DFT results

Task: estimate the LDA on r2SCAN+rVV10 geometries result for a free-standing wurtzite (P6_3mc) AlN(0001) slab with 7 cation layers (2×2 cell of 33 Å², terminated by 3 OH⁻ (positive face) and 3 H⁺ (negative face), with 1 Al replaced by Lu in the surface cation layer at the positive face) (remark: not checked against measurements; includes a lasting rearrangement of the host).
Answer: solution energy (taking up rock-salt LuN and giving off wurtzite AlN) -0.806 eV per Lu